| Crystal | Functional | Remark | Work function Φ of the detached electrode [eV] | Work of adhesion W_ad for rigid separation [J m-2] |
|---|---|---|---|---|
| ZrO2 with a Ti3Ru metal gate | r2SCAN | a learned potential made the glass | 3.55 | 4.15 |
| HfO2 with a Pt3Sn metal gate | r2SCAN | a learned potential made the glass | 4.90 | 1.15 |
| ZrO2 with a Sn3Mo metal gate | r2SCAN | a learned potential made the glass | 4.32 | 0.429 |
| ZrO2 with a MoTi metal gate | r2SCAN | a learned potential made the glass | 3.79 | 3.74 |
| ZrO2 with a BiHf metal gate | r2SCAN | a learned potential made the glass | 3.72 | 1.83 |
| HfO2 with a Ta3Nb metal gate | r2SCAN | a learned potential made the glass | 3.85 | 3.42 |
| HfSiO4 with a W3Mn metal gate | r2SCAN | a learned potential made the glass | 4.24 | 1.78 |
| Al2O3 with a Sn3Pt metal gate | r2SCAN | a learned potential made the glass | 4.27 | 0.393 |
| HfSc on amorphous HfO2 | r2SCAN | a learned potential made the glass | 3.22 | 3.82 |
| ZrO2 with a Hf3Ag metal gate | r2SCAN | a learned potential made the glass | 3.63 | 4.03 |
| HfO2 with a ReSi3 metal gate | r2SCAN | a learned potential made the glass | 4.71 | 1.89 |
| Nb3Ag on amorphous HfSiO4 | r2SCAN | a learned potential made the glass | 3.86 | 1.01 |
| ZrO2 with an AlGa metal gate | r2SCAN | a learned potential made the glass | 4.14 | 1.74 |
| Al2O3 with a Mo metal gate | r2SCAN | a learned potential made the glass | 4.06 | 2.12 |
| ZrO2 with a Tl metal gate | r2SCAN | a learned potential made the glass | 3.43 | 0.278 |
| Al2O3 with an Al3Mo metal gate | r2SCAN | a learned potential made the glass | 4.17 | 1.40 |
| Al2O3 with a CuOs metal gate | r2SCAN | a learned potential made the glass | 4.21 | 1.30 |
| ZrO2 with a Ti3Ir metal gate | r2SCAN | a learned potential made the glass | 3.61 | 4.51 |
| In3Zn on amorphous HfO2 | r2SCAN | a learned potential made the glass | 3.96 | 0.529 |
| Co3Cr on amorphous HfO2 | r2SCAN | a learned potential made the glass | 4.25 | 2.23 |
| ZrO2 with an AgRe metal gate | r2SCAN | a learned potential made the glass | 4.01 | 0.623 |
| HfO2 with an IrPt metal gate | r2SCAN | a learned potential made the glass | 5.28 | 1.60 |
| RuZr on amorphous Al2O3 | r2SCAN | a learned potential made the glass | 3.33 | 2.88 |
| HfO2 with a NiRh metal gate | r2SCAN | a learned potential made the glass | 4.46 | 2.00 |